Computed values

DFT-HSE06 run on zinc blende gallium arsenide (space group F4̄3m), Cl_{As}, total magnetization (μB): 1 for q = +1, 0 for q = 0 (remark: one charge is never the lowest (negative U); one vibration describes it poorly; from an extrapolated curve; such barriers missed their lab check, and real ones can be far lower) finished: Marcus electron-capture barrier, q = +1 = 0.06 eV, classical h⁺ capture barrier (CCD curve crossing, q_initial = 0) = 0.04 eV, ΔE_b for h⁺ capture (Marcus), initial charge state 0 = 0.00 eV
DFT-HSE06 run on 4H-SiC (space group P63mc), Sc on Si's site next to interstitial H, on the quasi-cubic site of Si, net spin 1 μB at charge -1 and 0 μB at charge -2, in a metastable form at charge -1 (remark: one charge is never the lowest (negative U); other motions may carry the capture; such barriers missed their lab check, and real ones can be far lower) finished: ΔE_b for h⁺ capture (Marcus), initial charge state -2 = 0.26 eV
DD-r2SCAN run on diamond cubic Si (space group Fd-3m), Pt on Si's site next to Te on Si's site, net spin 1 μB at charge +1 and 0 μB at charge 0 (remark: the spin is unsure; such barriers missed their lab check, and real ones can be far lower) finished: Marcus electron-capture barrier, q = +1 = 0.20 eV, ΔE_b for h⁺ capture (Marcus), initial charge state 0 = 0.32 eV
DFT-HSE06 run on wurtzite gallium nitride, nearest-neighbor Gaᵢ–P_{N} pair, overall spin moment 0 μB when the defect charge is +3, 1 μB when it is +2, metastable arrangement when it is +2 (remark: one charge is never the lowest (negative U); such barriers missed their lab check, and real ones can be far lower) finished: Marcus electron-capture barrier, q = +3 = 0.04 eV, classical h⁺ capture barrier (CCD curve crossing, q_initial = +2) = 0.92 eV, ΔE_b for h⁺ capture (Marcus), initial charge state +2 = 1.01 eV